Simulation summary

Calculations on the scandium indium nitride ScIn2N3 (Immm) with PBEsol yield a cell volume per atom of 12.1 A^3/atom.